monoclinic TiTa4NbC6 (Cm) / PET-OMAD-S (machine-learned potential) (remark: without LO-TO splitting) / maximum zone-center phonon frequency (no LO-TO splitting) 708 cm^-1
δ′-LiAl3, +2.25% shear strain between [001] and [110] / CHGNet 0.3.0 (machine-learned potential) (remark: without LO-TO splitting) / maximum zone-center phonon frequency (no LO-TO splitting) 349 cm^-1
cubic titanium orthosilicate (F-43m), at 5 GPa / DFT (r2SCAN) (remark: without LO-TO splitting) / maximum zone-center phonon frequency (no LO-TO splitting) 1156 cm^-1
Zr3CN (R3c) / PET-OMat-S (machine-learned potential) (remark: without LO-TO splitting) / maximum zone-center phonon frequency (no LO-TO splitting) 554 cm^-1
InSi2VO8 (I-4m2) / SevenNet-l3i5 (machine-learned potential) (remark: without LO-TO splitting) / maximum zone-center phonon frequency (no LO-TO splitting) 998 cm^-1
orthorhombic PtRuGeSi (Pmn2_1) / MACE-MPA-0 (machine-learned potential) (remark: doubtful: it relaxed to a cell whose proportions differ from the given one's by over 8%; without LO-TO splitting) / maximum zone-center phonon frequency (no LO-TO splitting) 353 cm^-1
hexagonal Y4P2S3 (P-6m2) / MACE-MPA-0 (machine-learned potential) (remark: without LO-TO splitting) / maximum zone-center phonon frequency (no LO-TO splitting) 359 cm^-1
trigonal HfWB (P3m1) / DFT-PBEsol (remark: without LO-TO splitting) / maximum zone-center phonon frequency (no LO-TO splitting) 656 cm^-1
CdZnO2 (P3m1), +2% biaxial strain in the (0001) plane / PBE+D3 (remark: without LO-TO splitting) / maximum zone-center phonon frequency (no LO-TO splitting) 501 cm^-1
YAg2 (I4/mmm), +0.75% shear strain between [110] and [001] / DFT-PBE (remark: without LO-TO splitting) / maximum zone-center phonon frequency (no LO-TO splitting) 164 cm^-1
Pb2SSe (R-3m), +1.5% biaxial strain in the (0001) plane / DFT-PBE (remark: without LO-TO splitting) / maximum zone-center phonon frequency (no LO-TO splitting) 179 cm^-1
trigonal GeSi4C4Sn (P3m1) / GFN1-xTB (tight binding) (remark: without LO-TO splitting) / maximum zone-center phonon frequency (no LO-TO splitting) 763 cm^-1